Relaxed structures from a DFT study of H2O adsorbed on Ru(10-15) precovered with 1.2 dmpd per nm²

They can include metastable forms and reference structures, such as a clean host or a free molecule. Learned potentials proposed many of the starting structures, and made any amorphous part.

A slab (C14H24ORu100), relaxed in rev-vdW-DF2 with the first 50 atoms held:
139
Lattice="14.2115 0 0 -6.4626 11.9131 0 0 0 25" pbc="T T F"
Ru 7.378 0.919 6
Ru 6.086 3.301 6
Ru 4.793 5.684 6
Ru 3.501 8.067 6
Ru 2.208 10.449 6
Ru 0.273 0.148 6.134
Ru -1.02 2.53 6.134
Ru -2.312 4.913 6.134
Ru -3.605 7.296 6.134
Ru -4.897 9.678 6.134
Ru 4.793 1.058 6.803
Ru 3.501 3.441 6.803
Ru 2.208 5.824 6.803
Ru 0.916 8.206 6.803
Ru -0.377 10.589 6.803
Ru 11.899 0.287 6.937
Ru 10.607 2.67 6.937
Ru 9.314 5.053 6.937
Ru 8.022 7.435 6.937
Ru 6.729 9.818 6.937
Ru 2.208 1.198 7.607
Ru 0.916 3.581 7.607
Ru -0.377 5.963 7.607
Ru -1.669 8.346 7.607
Ru -2.962 10.729 7.607
Ru 9.314 0.427 7.741
Ru 8.022 2.81 7.741
Ru 6.729 5.192 7.741
Ru 5.437 7.575 7.741
Ru 4.144 9.957 7.741
Ru -0.377 1.338 8.411
Ru -1.669 3.72 8.411
Ru -2.962 6.103 8.411
Ru -4.254 8.485 8.411
Ru -5.547 10.868 8.411
Ru 6.729 0.567 8.544
Ru 5.437 2.949 8.544
Ru 4.144 5.332 8.544
Ru 2.852 7.714 8.544
Ru 1.559 10.097 8.544
Ru 11.25 1.477 9.214
Ru 9.957 3.86 9.214
Ru 8.665 6.242 9.214
Ru 7.372 8.625 9.214
Ru 6.08 11.008 9.214
Ru 4.144 0.706 9.348
Ru 2.852 3.089 9.348
Ru 1.559 5.471 9.348
Ru 0.267 7.854 9.348
Ru -1.026 10.237 9.348
Ru 8.671 1.619 10.017
Ru 7.376 4.005 10.017
Ru 6.087 6.381 10.021
Ru 4.794 8.769 10.018
Ru 3.497 11.155 10.021
Ru 1.569 0.846 10.117
Ru 0.27 3.233 10.118
Ru -1.022 5.612 10.12
Ru -2.313 7.992 10.119
Ru -3.604 10.382 10.117
Ru 6.079 1.758 10.792
Ru 4.784 4.142 10.795
Ru 3.492 6.53 10.773
Ru 2.207 8.9 10.772
Ru 0.909 11.285 10.796
Ru 13.174 0.984 10.939
Ru 9.3 8.124 10.938
Ru 8.006 10.511 10.933
Ru 11.881 3.373 10.964
Ru 10.597 5.736 10.964
Ru 2.175 4.261 11.619
Ru 0.894 6.653 11.633
Ru -0.414 9.033 11.619
Ru 10.578 1.112 11.736
Ru 3.478 1.896 11.655
Ru 9.289 3.497 11.711
Ru 7.992 5.878 11.735
Ru 6.691 8.261 11.716
Ru 5.403 10.636 11.717
Ru -1.686 11.414 11.655
Ru 0.896 2.038 12.317
Ru -0.427 4.395 12.346
Ru -1.722 6.779 12.346
Ru -2.973 9.173 12.316
Ru -4.251 11.572 12.317
Ru 7.964 1.229 12.482
Ru 6.665 3.625 12.482
Ru 5.401 6.007 12.467
Ru 4.124 8.405 12.457
Ru 2.809 10.784 12.466
Ru 12.603 2.181 13.113
Ru 11.302 4.589 13.135
Ru 9.993 6.994 13.113
Ru 8.744 9.346 13.142
Ru 7.431 11.764 13.142
Ru 5.482 1.432 13.23
Ru 4.185 3.793 13.264
Ru 2.877 6.172 13.291
Ru 1.573 8.576 13.29
Ru 0.292 10.969 13.263
H 9.869 2.948 14.581
H 9.14 4.302 14.576
O 9.995 3.89 14.849
C 12.93 0.54 14.996
C 8.796 8.161 14.995
C 3.076 5.039 15.156
H 7.795 7.744 15.15
C 0.729 9.355 15.156
H 6.911 9.916 15.207
C 7.875 10.438 15.16
H 5.573 11.841 15.153
H 2.089 0.73 15.297
H 12.794 1.595 15.326
H 2.084 4.61 15.341
C 2.131 7.321 15.305
H 9.606 7.47 15.326
H 5.041 7.789 15.339
H -0.17 8.756 15.341
H 4.105 9.513 15.334
C -5.175 9.57 15.261
H -3.417 10.88 15.3
C -6.431 11.886 15.261
C 3.3 6.458 15.383
H 1.171 6.8 15.407
C 2.042 8.772 15.382
H 3.899 4.368 15.485
H 0.614 10.411 15.485
H 0.836 1.926 15.64
H -3.1 9.177 15.643
H 5.396 6.09 15.665
H 2.871 10.731 15.67
C 1.122 0.874 15.794
C -3.825 9.991 15.796
C 4.669 6.895 15.854
C 3.154 9.682 15.854
H 1.262 0.708 16.877
H 4.655 7.1 16.939
H 3.322 9.555 16.938
H -3.889 10.198 16.879

A slab (C14H24ORu100), relaxed in rev-vdW-DF2 with the first 50 atoms held:
139
Lattice="14.2115 0 0 -6.4626 11.9131 0 0 0 25" pbc="T T F"
Ru 7.378 0.919 6
Ru 6.086 3.301 6
Ru 4.793 5.684 6
Ru 3.501 8.067 6
Ru 2.208 10.449 6
Ru 0.273 0.148 6.134
Ru -1.02 2.53 6.134
Ru -2.312 4.913 6.134
Ru -3.605 7.296 6.134
Ru -4.897 9.678 6.134
Ru 4.793 1.058 6.803
Ru 3.501 3.441 6.803
Ru 2.208 5.824 6.803
Ru 0.916 8.206 6.803
Ru -0.377 10.589 6.803
Ru 11.899 0.287 6.937
Ru 10.607 2.67 6.937
Ru 9.314 5.053 6.937
Ru 8.022 7.435 6.937
Ru 6.729 9.818 6.937
Ru 2.208 1.198 7.607
Ru 0.916 3.581 7.607
Ru -0.377 5.963 7.607
Ru -1.669 8.346 7.607
Ru -2.962 10.729 7.607
Ru 9.314 0.427 7.741
Ru 8.022 2.81 7.741
Ru 6.729 5.192 7.741
Ru 5.437 7.575 7.741
Ru 4.144 9.957 7.741
Ru -0.377 1.338 8.411
Ru -1.669 3.72 8.411
Ru -2.962 6.103 8.411
Ru -4.254 8.485 8.411
Ru -5.547 10.868 8.411
Ru 6.729 0.567 8.544
Ru 5.437 2.949 8.544
Ru 4.144 5.332 8.544
Ru 2.852 7.714 8.544
Ru 1.559 10.097 8.544
Ru 11.25 1.477 9.214
Ru 9.957 3.86 9.214
Ru 8.665 6.242 9.214
Ru 7.372 8.625 9.214
Ru 6.08 11.008 9.214
Ru 4.144 0.706 9.348
Ru 2.852 3.089 9.348
Ru 1.559 5.471 9.348
Ru 0.267 7.854 9.348
Ru -1.026 10.237 9.348
Ru 8.665 1.623 10.018
Ru 7.377 4.006 10.015
Ru 6.087 6.383 10.017
Ru 4.79 8.767 10.021
Ru 3.504 11.152 10.02
Ru 1.569 0.848 10.122
Ru 0.274 3.232 10.118
Ru -1.021 5.611 10.116
Ru -2.312 7.998 10.121
Ru -3.61 10.375 10.118
Ru 6.077 1.756 10.796
Ru 4.789 4.138 10.794
Ru 3.492 6.522 10.794
Ru 2.199 8.912 10.772
Ru 0.912 11.286 10.772
Ru 13.18 0.98 10.938
Ru 11.882 3.364 10.931
Ru 10.591 5.75 10.939
Ru 9.297 8.135 10.964
Ru 8.012 10.5 10.961
Ru 0.884 6.646 11.619
Ru -0.397 9.037 11.634
Ru -1.709 11.415 11.619
Ru 10.569 1.113 11.715
Ru 3.479 1.885 11.657
Ru 9.283 3.491 11.718
Ru 2.185 4.277 11.656
Ru 7.997 5.879 11.733
Ru 6.701 8.26 11.712
Ru 5.403 10.642 11.733
Ru 0.907 2.023 12.32
Ru -0.375 4.421 12.318
Ru -1.684 6.805 12.317
Ru -3.012 9.16 12.345
Ru -4.311 11.544 12.349
Ru 7.979 1.253 12.467
Ru 6.67 3.614 12.481
Ru 5.374 6.006 12.481
Ru 4.111 8.393 12.467
Ru 2.832 10.786 12.456
Ru 12.614 2.195 13.141
Ru 11.304 4.612 13.14
Ru 10.014 6.944 13.114
Ru 8.72 9.353 13.133
Ru 7.402 11.756 13.111
Ru 4.188 3.817 13.232
Ru 5.459 1.44 13.258
Ru 2.894 6.179 13.262
Ru 1.591 8.563 13.299
Ru 0.28 10.962 13.29
H 6.54 9.013 14.482
H 7.336 7.705 14.632
O 7.394 8.667 14.844
C 12.657 0.995 14.987
C 10.298 5.276 14.981
H 11.657 0.573 15.132
H 9.399 4.662 15.106
H 10.751 2.73 15.178
C 11.711 3.261 15.154
C 1.844 7.458 15.174
C -0.578 11.733 15.153
H 13.467 0.309 15.326
C 12.881 2.405 15.265
H 0.434 3.706 15.302
C 11.604 4.706 15.268
H 10.154 6.327 15.322
C 0.857 9.722 15.31
H 3.775 10.23 15.298
H -1.471 11.122 15.329
H 9.258 0.027 15.351
H -0.553 5.427 15.356
H 0.866 7.02 15.394
C 2.044 8.884 15.383
H -0.092 9.183 15.422
C 0.743 11.171 15.384
H 5.751 0.874 15.48
H 2.688 6.808 15.491
H -1.795 6.655 15.649
H 8.004 1.231 15.663
H 0.737 2.013 15.692
H 4.139 8.547 15.695
C 0.012 2.832 15.813
C -1.529 5.602 15.825
C 3.405 9.354 15.845
C 8.299 0.188 15.858
H 8.458 0.072 16.945
H -0.068 3.066 16.89
H -1.42 5.447 16.914
H 3.381 9.6 16.921

A slab (C14H24ORu100), relaxed in rev-vdW-DF2 with the first 50 atoms held:
139
Lattice="14.2115 0 0 -6.4626 11.9131 0 0 0 25" pbc="T T F"
Ru 7.378 0.919 6
Ru 6.086 3.301 6
Ru 4.793 5.684 6
Ru 3.501 8.067 6
Ru 2.208 10.449 6
Ru 0.273 0.148 6.134
Ru -1.02 2.53 6.134
Ru -2.312 4.913 6.134
Ru -3.605 7.296 6.134
Ru -4.897 9.678 6.134
Ru 4.793 1.058 6.803
Ru 3.501 3.441 6.803
Ru 2.208 5.824 6.803
Ru 0.916 8.206 6.803
Ru -0.377 10.589 6.803
Ru 11.899 0.287 6.937
Ru 10.607 2.67 6.937
Ru 9.314 5.053 6.937
Ru 8.022 7.435 6.937
Ru 6.729 9.818 6.937
Ru 2.208 1.198 7.607
Ru 0.916 3.581 7.607
Ru -0.377 5.963 7.607
Ru -1.669 8.346 7.607
Ru -2.962 10.729 7.607
Ru 9.314 0.427 7.741
Ru 8.022 2.81 7.741
Ru 6.729 5.192 7.741
Ru 5.437 7.575 7.741
Ru 4.144 9.957 7.741
Ru -0.377 1.338 8.411
Ru -1.669 3.72 8.411
Ru -2.962 6.103 8.411
Ru -4.254 8.485 8.411
Ru -5.547 10.868 8.411
Ru 6.729 0.567 8.544
Ru 5.437 2.949 8.544
Ru 4.144 5.332 8.544
Ru 2.852 7.714 8.544
Ru 1.559 10.097 8.544
Ru 11.25 1.477 9.214
Ru 9.957 3.86 9.214
Ru 8.665 6.242 9.214
Ru 7.372 8.625 9.214
Ru 6.08 11.008 9.214
Ru 4.144 0.706 9.348
Ru 2.852 3.089 9.348
Ru 1.559 5.471 9.348
Ru 0.267 7.854 9.348
Ru -1.026 10.237 9.348
Ru 8.665 1.623 10.018
Ru 7.377 4.006 10.015
Ru 6.087 6.383 10.017
Ru 4.789 8.766 10.021
Ru 3.504 11.152 10.02
Ru 1.569 0.848 10.122
Ru 0.274 3.231 10.118
Ru -1.022 5.611 10.116
Ru -2.312 7.997 10.121
Ru -3.61 10.374 10.118
Ru 6.077 1.756 10.796
Ru 4.789 4.138 10.794
Ru 3.492 6.522 10.794
Ru 2.199 8.912 10.772
Ru 0.912 11.286 10.772
Ru 13.18 0.979 10.938
Ru 11.882 3.364 10.931
Ru 10.591 5.749 10.939
Ru 9.296 8.135 10.964
Ru 8.012 10.5 10.96
Ru 0.884 6.646 11.619
Ru -0.398 9.037 11.634
Ru -1.709 11.415 11.619
Ru 10.569 1.113 11.715
Ru 3.479 1.884 11.657
Ru 9.283 3.491 11.718
Ru 2.185 4.276 11.656
Ru 7.996 5.879 11.732
Ru 6.7 8.26 11.712
Ru 5.403 10.642 11.734
Ru 0.906 2.023 12.32
Ru -0.376 4.421 12.319
Ru -1.685 6.804 12.318
Ru -3.013 9.16 12.346
Ru -4.311 11.544 12.349
Ru 7.979 1.252 12.467
Ru 6.67 3.613 12.481
Ru 5.374 6.006 12.481
Ru 4.11 8.393 12.467
Ru 2.832 10.786 12.457
Ru 12.613 2.194 13.14
Ru 11.303 4.611 13.14
Ru 10.013 6.943 13.114
Ru 8.72 9.353 13.133
Ru 7.402 11.755 13.111
Ru 4.188 3.817 13.232
Ru 5.459 1.439 13.258
Ru 2.893 6.178 13.262
Ru 1.589 8.561 13.299
Ru 0.279 10.961 13.29
H 6.54 9.02 14.484
H 7.331 7.709 14.631
O 7.393 8.67 14.845
C 12.657 0.988 14.984
C 10.276 5.257 14.974
H 11.659 0.561 15.127
H 9.379 4.637 15.083
H 10.742 2.713 15.166
C 11.699 3.25 15.151
C 1.832 7.448 15.17
C -0.582 11.727 15.153
H 13.471 0.307 15.325
C 12.873 2.399 15.265
H 0.415 3.714 15.306
C 11.582 4.694 15.271
H 10.121 6.305 15.319
C 0.849 9.713 15.309
H 3.767 10.217 15.32
H -1.476 11.117 15.326
H 9.252 0.016 15.351
H -0.581 5.429 15.39
H 0.852 7.011 15.382
C 2.034 8.873 15.385
H -0.102 9.176 15.416
C 0.737 11.162 15.386
H 5.748 0.867 15.482
H 2.672 6.795 15.49
H 8.002 1.22 15.675
H 0.732 2.022 15.69
H -1.836 6.646 15.675
H 4.127 8.53 15.701
C 0.001 2.834 15.815
C -1.563 5.593 15.847
C 8.296 0.175 15.862
C 3.393 9.336 15.856
H 8.458 0.053 16.948
H -0.081 3.064 16.892
H -1.468 5.432 16.936
H 3.367 9.572 16.935

A slab (C14H24ORu100), relaxed in rev-vdW-DF2 with the first 50 atoms held:
139
Lattice="14.2115 0 0 -6.4626 11.9131 0 0 0 25" pbc="T T F"
Ru 7.378 0.919 6
Ru 6.086 3.301 6
Ru 4.793 5.684 6
Ru 3.501 8.067 6
Ru 2.208 10.449 6
Ru 0.273 0.148 6.134
Ru -1.02 2.53 6.134
Ru -2.312 4.913 6.134
Ru -3.605 7.296 6.134
Ru -4.897 9.678 6.134
Ru 4.793 1.058 6.803
Ru 3.501 3.441 6.803
Ru 2.208 5.824 6.803
Ru 0.916 8.206 6.803
Ru -0.377 10.589 6.803
Ru 11.899 0.287 6.937
Ru 10.607 2.67 6.937
Ru 9.314 5.053 6.937
Ru 8.022 7.435 6.937
Ru 6.729 9.818 6.937
Ru 2.208 1.198 7.607
Ru 0.916 3.581 7.607
Ru -0.377 5.963 7.607
Ru -1.669 8.346 7.607
Ru -2.962 10.729 7.607
Ru 9.314 0.427 7.741
Ru 8.022 2.81 7.741
Ru 6.729 5.192 7.741
Ru 5.437 7.575 7.741
Ru 4.144 9.957 7.741
Ru -0.377 1.338 8.411
Ru -1.669 3.72 8.411
Ru -2.962 6.103 8.411
Ru -4.254 8.485 8.411
Ru -5.547 10.868 8.411
Ru 6.729 0.567 8.544
Ru 5.437 2.949 8.544
Ru 4.144 5.332 8.544
Ru 2.852 7.714 8.544
Ru 1.559 10.097 8.544
Ru 11.25 1.477 9.214
Ru 9.957 3.86 9.214
Ru 8.665 6.242 9.214
Ru 7.372 8.625 9.214
Ru 6.08 11.008 9.214
Ru 4.144 0.706 9.348
Ru 2.852 3.089 9.348
Ru 1.559 5.471 9.348
Ru 0.267 7.854 9.348
Ru -1.026 10.237 9.348
Ru 8.668 1.619 10.014
Ru 7.377 4 10.021
Ru 6.088 6.385 10.023
Ru 4.788 8.773 10.023
Ru 3.501 11.15 10.015
Ru 1.563 0.847 10.118
Ru 0.271 3.232 10.117
Ru -1.022 5.609 10.116
Ru -2.311 8 10.121
Ru -3.603 10.378 10.121
Ru 6.079 1.755 10.796
Ru 4.786 4.143 10.773
Ru 3.498 6.519 10.774
Ru 2.199 8.906 10.796
Ru 0.907 11.289 10.796
Ru 13.179 0.98 10.938
Ru 11.885 3.364 10.933
Ru 10.59 5.746 10.936
Ru 9.298 8.139 10.957
Ru 8.011 10.505 10.96
Ru 3.467 1.877 11.618
Ru 2.19 4.273 11.63
Ru 0.88 6.651 11.618
Ru 10.577 1.116 11.714
Ru 9.284 3.489 11.716
Ru 7.986 5.876 11.734
Ru 6.696 8.258 11.717
Ru -0.398 9.031 11.656
Ru 5.407 10.644 11.735
Ru -1.694 11.42 11.657
Ru 0.906 2.028 12.317
Ru -0.373 4.426 12.318
Ru -1.695 6.801 12.321
Ru -4.308 11.544 12.347
Ru -3.012 9.158 12.35
Ru 7.958 1.242 12.483
Ru 6.689 3.625 12.467
Ru 5.419 6.023 12.462
Ru 4.103 8.4 12.47
Ru 2.794 10.76 12.481
Ru 12.612 2.197 13.141
Ru 11.297 4.61 13.14
Ru 10.003 6.941 13.107
Ru 8.726 9.363 13.125
Ru 7.406 11.758 13.112
Ru 0.313 10.96 13.23
Ru 5.476 1.411 13.257
Ru 4.168 3.785 13.298
Ru 2.87 6.193 13.303
Ru 1.586 8.585 13.262
H 7.26 7.782 14.447
H 6.669 9.182 14.706
O 7.483 8.651 14.871
C 12.633 0.977 14.979
H 9.319 4.596 15.027
C 10.212 5.226 14.955
H 11.638 0.534 15.098
H 10.696 2.683 15.127
C 11.646 3.23 15.143
C 4.335 2.643 15.157
C 2.017 6.979 15.155
H 13.452 0.307 15.328
H 3.34 2.217 15.325
C 12.825 2.388 15.271
H 0.33 3.733 15.323
C 11.514 4.671 15.281
C 3.403 4.928 15.313
H 6.353 5.328 15.323
H 10.035 6.267 15.31
H 1.108 6.4 15.341
C 4.568 4.058 15.397
H 2.443 4.406 15.401
C 3.318 6.378 15.406
H 5.149 1.963 15.486
H -0.668 5.441 15.45
H 1.917 8.037 15.482
H 5.403 7.007 15.594
H 0.686 2.043 15.704
H 4.208 8.314 15.652
C -0.06 2.842 15.833
H 6.642 3.645 15.758
H -1.943 6.627 15.75
C 5.937 4.48 15.882
C -1.659 5.575 15.898
C 4.404 7.272 15.948
H -0.146 3.068 16.911
H 5.904 4.75 16.953
H -1.575 5.385 16.983
H 4.412 7.226 17.052
